A niobium-on-titanium substitution in TiSiO4 (space group F-43m) was studied in r²SCAN with HSE06 band edges (remark: further charges may be stable), where its classical hole capture barrier (q = 0) equals 3.02 eV.
Within r²SCAN with HSE06 band edges, a vanadium-on-titanium substitution in TiGeO4 (space group Cmmm) is found to have a classical hole capture barrier (q = 0) of 0.23 eV.
A native nitrogen interstitial in BaHfN2 (space group P4/nmm) was studied in r²SCAN with HSE06 band edges (remark: further charges may be stable), where its classical electron capture barrier for charge state +1 equals 0.20 eV.
A cobalt-on-gallium substitution in Ba2InGaO5 (space group Imma) was studied in r²SCAN with HSE06 band edges, where its classical electron capture barrier for charge state +1 equals 0.44 eV.
Within r²SCAN with HSE06 band edges, a niobium-on-hafnium substitution in Hf3SnO8 (space group P2) (on the 1a site, fractional coordinates 0, 0, 0) (remark: further charges may be stable) is found to have a classical hole capture barrier (q = 0) of 3.62 eV.
Within r²SCAN+rVV10 with HSE06 band edges, a chlorine-on-oxygen substitution in AgVO3·H2O (space group Pnma) (Wyckoff position 4c at (0.2, 0.25, 0.23)) (remark: further charges may be stable) is found to have a classical hole capture barrier (q = 0) of 0.75 eV.
Nb on Zr's site in Sr2ZrO4 (space group Pbam) was studied in r²SCAN with HSE06 band edges, where its classical hole capture barrier (q = 0) equals 1.47 eV.
Within r²SCAN with HSE06 band edges, a rhodium-on-zinc substitution in wurtzite ZnO is found to have a classical electron capture barrier for charge state +2 of 0.13 eV and a PL peak position for radiative electron capture by the +2 charge state of 0.61 eV.